Task: estimate the DFT (PBEsol) result for polar orthorhombic (Pca21) Hf0.5Zr0.5O2 with Sr on 3.12% of the cation sites, compensating vacancies on 1.56% of the O sites and uncompensated vacancies on 1.56% of the O sites (stress-free, one quasi-random Zr16Hf15SrO62 cell, single domain, axis 1 the long one and 3 along the polarization as counted from fluorite) (remark: not checked against measurements).
Answer: elastic constant C11 347 GPa, elastic constant C22 370 GPa, elastic constant C33 365 GPa, elastic constant C23 128 GPa, elastic constant C13 115 GPa and elastic constant C12 142 GPa

Q: What does r2SCAN+rVV10 give for Mg-substituted polar orthorhombic Hf0.25Zr0.75O2 with Mg on 3.12% of cation sites and 1.56% of the O sites vacant to compensate it (σ = 0, Zr24Hf7MgO63 SQS (one configuration), monodomain, direction 1 = longest axis, direction 3 = +P defined from the fluorite structure) (remark: not checked against measurements)?
A: The elastic constant C11 is 364 GPa, the elastic constant C22 is 382 GPa, the elastic constant C33 is 381 GPa, the elastic constant C23 is 126 GPa, the elastic constant C13 is 110 GPa and the elastic constant C12 is 142 GPa.

Task: estimate the DFT-LDA result for Pca21-phase ZrO2 in which Ce fills adjacent cation planes normal to a in turn, on 12.5% of the cation sites (fully relaxed Zr28Ce4O64 supercell, single-domain, x_1 along the long axis and x_3 along P, with P referenced to fluorite) (remark: not checked against measurements).
Answer: elastic constant C11 373 GPa, elastic constant C22 375 GPa, elastic constant C33 343 GPa, elastic constant C23 127 GPa, elastic constant C13 127 GPa and elastic constant C12 163 GPa

Task: estimate the r2SCAN+rVV10 result for polar orthorhombic (Pca21) Hf0.5Zr0.5O2 with Al on 6.25% of the cation sites and Cl on 3.12% of the anion sites (stress-free, one quasi-random Hf15Zr15Al2O62Cl2 cell, single domain, axis 1 the long one and 3 along the polarization as counted from fluorite) (remark: not checked against measurements).
Answer: elastic constant C11 297 GPa, elastic constant C22 375 GPa, elastic constant C33 371 GPa, elastic constant C23 121 GPa, elastic constant C13 76 GPa and elastic constant C12 114 GPa

Q: What does r2SCAN+rVV10 give for Hf0.5Zr0.5O2 (polar orthorhombic, No. 29) doped with Zn and W on 3.12% and 3.12% of the cation sites respectively (σ = 0, Hf15Zr15ZnWO64 SQS (one configuration), monodomain, direction 1 = longest axis, direction 3 = +P defined from the fluorite structure) (remark: not checked against measurements)?
A: The elastic constant C11 is 358 GPa, the elastic constant C22 is 388 GPa, the elastic constant C33 is 377 GPa, the elastic constant C23 is 126 GPa, the elastic constant C13 is 103 GPa and the elastic constant C12 is 138 GPa.

Q: What does DFT (PBEsol) give for wurtzite Zn0.67Mg0.33O with indium substituted on 4.17% of cation sites and a compensating cation-vacancy concentration of 2.08% of cation sites (zero stress, single Zn29Mg16In2O48 SQS, monodomain state) (remark: not checked against measurements)?
A: The elastic constant C11 is 186 GPa, the elastic constant C12 is 110 GPa, the elastic constant C13 is 94 GPa, the elastic constant C33 is 151 GPa and the elastic constant C44 is 40 GPa.

Task: estimate the r2SCAN meta-GGA result for wurtzite GaN with Li on 4.17% of the cation sites and Ta on 4.17% of the cation sites (stress-free, one quasi-random Ga44Li2Ta2N48 cell, single domain) (remark: not checked against measurements).
Answer: elastic constant C11 333 GPa, elastic constant C12 126 GPa, elastic constant C13 94 GPa, elastic constant C33 355 GPa and elastic constant C44 90 GPa

Task: estimate the r2SCAN+rVV10 result for HfO2 (polar orthorhombic, No. 29) doped with La and P on 3.12% and 3.12% of the cation sites respectively (σ = 0, Hf30LaPO64 SQS (one configuration), monodomain, direction 1 = longest axis, direction 3 = +P defined from the fluorite structure) (remark: not checked against measurements).
Answer: elastic constant C11 351 GPa, elastic constant C22 371 GPa, elastic constant C33 370 GPa, elastic constant C23 137 GPa, elastic constant C13 116 GPa and elastic constant C12 137 GPa

Task: estimate the HSE06 hybrid DFT result for polar Pca2₁ HfO2 with cation-site La and anion-site H fractions of 6.25% and 3.12% respectively (σ = 0, Hf30La2O62H2 SQS (one configuration), monodomain, direction 1 = longest axis, direction 3 = +P defined from the fluorite structure) (remark: not checked against measurements).
Answer: elastic constant C11 342 GPa, elastic constant C22 392 GPa, elastic constant C33 385 GPa, elastic constant C23 129 GPa, elastic constant C13 98 GPa and elastic constant C12 134 GPa

Task: estimate the DFT-LDA result for (Sr, Ge)-codoped w-GaN with Sr on 4.17% and Ge on 4.17% of cation sites (zero stress, single Ga44Sr2Ge2N48 SQS, monodomain state) (remark: not checked against measurements).
Answer: elastic constant C11 335 GPa, elastic constant C12 133 GPa, elastic constant C13 104 GPa, elastic constant C33 370 GPa and elastic constant C44 87 GPa

Q: What does r2SCAN+rVV10 give for Ho-substituted polar orthorhombic HfO2 with Ho on 6.25% of cation sites and 1.56% of the O sites vacant to compensate it (σ = 0, Hf30Ho2O63 SQS (one configuration), monodomain, direction 1 = longest axis, direction 3 = +P defined from the fluorite structure) (remark: not checked against measurements)?
A: The elastic constant C11 is 389 GPa, the elastic constant C22 is 397 GPa, the elastic constant C33 is 392 GPa, the elastic constant C23 is 130 GPa, the elastic constant C13 is 119 GPa and the elastic constant C12 is 154 GPa.

Task: estimate the HSE06 hybrid DFT result for cadmium-doped wurtzite ZnS (16.7% of cation sites) (zero stress, single Zn40Cd8S48 SQS, monodomain state) (remark: not checked against measurements).
Answer: elastic constant C11 114 GPa, elastic constant C12 55 GPa, elastic constant C13 43 GPa, elastic constant C33 132 GPa and elastic constant C44 26 GPa

Q: What does DFT (PBEsol) give for (Be, Hf)-codoped w-GaN with Be on 16.7% and Hf on 16.7% of cation sites (zero stress, single Ga32Be8Hf8N48 SQS, monodomain state) (remark: not checked against measurements)?
A: The elastic constant C11 is 292 GPa, the elastic constant C12 is 130 GPa, the elastic constant C13 is 118 GPa, the elastic constant C33 is 268 GPa and the elastic constant C44 is 83 GPa.

Q: What does r2SCAN meta-GGA give for Mg-substituted polar orthorhombic HfO2 with Mg on 6.25% of cation sites and 3.12% of the O sites vacant to compensate it ((001) film, -2% biaxial strain, Hf30Mg2O62 SQS cell, single domain, axis 1 = long axis, axis 3 ∥ P (fluorite reference)) (remark: not checked against measurements)?
A: The elastic constant C11 is 406 GPa, the elastic constant C22 is 408 GPa, the elastic constant C33 is 433 GPa, the elastic constant C23 is 152 GPa, the elastic constant C13 is 123 GPa and the elastic constant C12 is 187 GPa.

Task: estimate the r2SCAN+rVV10 result for calcium-doped wurtzite Zn0.67Mg0.33O (16.7% of cation sites) (zero stress, single Zn24Mg16Ca8O48 SQS, monodomain state) (remark: not checked against measurements).
Answer: elastic constant C11 181 GPa, elastic constant C12 115 GPa, elastic constant C13 103 GPa, elastic constant C33 133 GPa and elastic constant C44 42 GPa

Q: What does r2SCAN meta-GGA give for lutetium-doped wurtzite GaN (33.3% of cation sites) ((0001) growth plane, +2% biaxial strain, one quasi-random Ga32Lu16N48 simulation cell, free of domain walls) (remark: not checked against measurements)?
A: The elastic constant C11 is 242 GPa, the elastic constant C12 is 115 GPa, the elastic constant C13 is 110 GPa, the elastic constant C33 is 197 GPa and the elastic constant C44 is 81 GPa.